First-principles data

[r²SCAN+rVV10 shifted to the HSE06 gap] C10H4F2O2S (Pnma): direct optical absorption onset E_onset at 1 μm⁻¹ = 4.60 eV, calculated absorption onset relative to the band gap = 0.27 eV, direct optical absorption onset E_onset at 10 μm⁻¹ = 4.63 eV, linear absorption coefficient (direct transitions, 589 nm) = 0.00 per μm, theoretical maximum power conversion efficiency of a 0.5 μm thick solar cell from direct absorption = 0.0 %
[r²SCAN+rVV10 shifted to the HSE06 gap] GeNO2 (Pm): direct optical absorption onset E_onset at 1 μm⁻¹ = 5.82 eV, calculated absorption onset relative to the band gap = 0.35 eV, direct optical absorption onset E_onset at 10 μm⁻¹ = 6.17 eV, linear absorption coefficient (direct transitions, 589 nm) = 0.00 per μm, theoretical maximum power conversion efficiency of a 0.5 μm thick solar cell from direct absorption = 0.0 %
[r²SCAN+rVV10 shifted to the HSE06 gap] Be2BiCl8Cs (R-3): direct optical absorption onset E_onset at 1 μm⁻¹ = 4.70 eV, calculated absorption onset relative to the band gap = 0.06 eV, direct optical absorption onset E_onset at 10 μm⁻¹ = 4.72 eV, linear absorption coefficient (direct transitions, 589 nm) = 0.00 per μm, theoretical maximum power conversion efficiency of a 0.5 μm thick solar cell from direct absorption = 0.0 %
[r²SCAN+rVV10 shifted to the HSE06 gap] KLiY2Cl8 (P2/m): direct optical absorption onset E_onset at 1 μm⁻¹ = 6.25 eV, calculated absorption onset relative to the band gap = 0.72 eV, direct optical absorption onset E_onset at 10 μm⁻¹ = 6.44 eV, linear absorption coefficient (direct transitions, 589 nm) = 0.00 per μm, theoretical maximum power conversion efficiency of a 0.5 μm thick solar cell from direct absorption = 0.0 %
[r²SCAN+rVV10 shifted to the HSE06 gap] C7H7IO (Pca2_1): direct optical absorption onset E_onset at 1 μm⁻¹ = 4.40 eV, calculated absorption onset relative to the band gap = 0.00 eV, direct optical absorption onset E_onset at 10 μm⁻¹ = 4.56 eV, linear absorption coefficient (direct transitions, 589 nm) = 0.00 per μm, theoretical maximum power conversion efficiency of a 0.5 μm thick solar cell from direct absorption = 0.0 %
[r²SCAN shifted to the HSE06 gap] Ba2NaNpO6 (C2/m): direct optical absorption onset E_onset at 1 μm⁻¹ = 3.71 eV, calculated absorption onset relative to the band gap = 0.63 eV, direct optical absorption onset E_onset at 10 μm⁻¹ = 4.28 eV, linear absorption coefficient (direct transitions, 589 nm) = 0.00 per μm, theoretical maximum power conversion efficiency of a 0.5 μm thick solar cell from direct absorption = 1.2 %
[r²SCAN shifted to the HSE06 gap] MgO7P2Sr (P2_1/c): direct optical absorption onset E_onset at 1 μm⁻¹ = 8.10 eV, calculated absorption onset relative to the band gap = 0.71 eV, direct optical absorption onset E_onset at 10 μm⁻¹ = 9.07 eV, linear absorption coefficient (direct transitions, 589 nm) = 0.00 per μm, theoretical maximum power conversion efficiency of a 0.5 μm thick solar cell from direct absorption = 0.0 %
[r²SCAN shifted to the HSE06 gap] CuF11Hf2 (C2/c): direct optical absorption onset E_onset at 1 μm⁻¹ = 3.11 eV, calculated absorption onset relative to the band gap = 0.26 eV, direct optical absorption onset E_onset at 10 μm⁻¹ = 3.88 eV, linear absorption coefficient (direct transitions, 589 nm) = 0.00 per μm, theoretical maximum power conversion efficiency of a 0.5 μm thick solar cell from direct absorption = 3.8 %
[r²SCAN shifted to the HSE06 gap] AgCsO8Tc2 (C2/m): direct optical absorption onset E_onset at 1 μm⁻¹ = 3.44 eV, calculated absorption onset relative to the band gap = 0.09 eV, direct optical absorption onset E_onset at 10 μm⁻¹ = 3.71 eV, linear absorption coefficient (direct transitions, 589 nm) = 0.00 per μm, theoretical maximum power conversion efficiency of a 0.5 μm thick solar cell from direct absorption = 1.5 %
[r²SCAN+U shifted to the HSE06 gap] Na2YVF8 (Cmmm): direct optical absorption onset E_onset at 1 μm⁻¹ = 7.16 eV, calculated absorption onset relative to the band gap = 3.49 eV, direct optical absorption onset E_onset at 10 μm⁻¹ = 7.22 eV, linear absorption coefficient (direct transitions, 589 nm) = 0.00 per μm, theoretical maximum power conversion efficiency of a 0.5 μm thick solar cell from direct absorption = 0.0 %
[r²SCAN shifted to the HSE06 gap] Na4S8TbY3 (R-3m) (remark: 4f levels left out): direct optical absorption onset E_onset at 1 μm⁻¹ = 4.03 eV, calculated absorption onset relative to the band gap = 0.79 eV, direct optical absorption onset E_onset at 10 μm⁻¹ = 4.09 eV, linear absorption coefficient (direct transitions, 589 nm) = 0.00 per μm, theoretical maximum power conversion efficiency of a 0.5 μm thick solar cell from direct absorption = 0.1 %
[r²SCAN+U shifted to the HSE06 gap] NiRhF4 (P-1): direct optical absorption onset E_onset at 1 μm⁻¹ = 3.31 eV, calculated absorption onset relative to the band gap = 0.24 eV, direct optical absorption onset E_onset at 10 μm⁻¹ = 4.62 eV, linear absorption coefficient (direct transitions, 589 nm) = 0.00 per μm, theoretical maximum power conversion efficiency of a 0.5 μm thick solar cell from direct absorption = 2.1 %
[r²SCAN shifted to the HSE06 gap] MgO8Si2Sr3 (P-3m1): direct optical absorption onset E_onset at 1 μm⁻¹ = 6.83 eV, calculated absorption onset relative to the band gap = 0.25 eV, direct optical absorption onset E_onset at 10 μm⁻¹ = 7.65 eV, linear absorption coefficient (direct transitions, 589 nm) = 0.00 per μm, theoretical maximum power conversion efficiency of a 0.5 μm thick solar cell from direct absorption = 0.0 %
[r²SCAN+rVV10 shifted to the HSE06 gap] CH8BLiN2O (C2/c): direct optical absorption onset E_onset at 1 μm⁻¹ = 7.28 eV, calculated absorption onset relative to the band gap = 0.15 eV, direct optical absorption onset E_onset at 10 μm⁻¹ = 7.47 eV, linear absorption coefficient (direct transitions, 589 nm) = 0.00 per μm, theoretical maximum power conversion efficiency of a 0.5 μm thick solar cell from direct absorption = 0.0 %
[r²SCAN shifted to the HSE06 gap] Bi2O7Ti2 (Ima2): direct optical absorption onset E_onset at 1 μm⁻¹ = 4.03 eV, calculated absorption onset relative to the band gap = 0.28 eV, direct optical absorption onset E_onset at 10 μm⁻¹ = 4.10 eV, linear absorption coefficient (direct transitions, 589 nm) = 0.00 per μm, theoretical maximum power conversion efficiency of a 0.5 μm thick solar cell from direct absorption = 0.0 %
[r²SCAN shifted to the HSE06 gap] K3Na2TcO6 (C2/m): direct optical absorption onset E_onset at 1 μm⁻¹ = 2.98 eV, calculated absorption onset relative to the band gap = 0.27 eV, direct optical absorption onset E_onset at 10 μm⁻¹ = 3.28 eV, linear absorption coefficient (direct transitions, 589 nm) = 0.00 per μm, theoretical maximum power conversion efficiency of a 0.5 μm thick solar cell from direct absorption = 4.6 %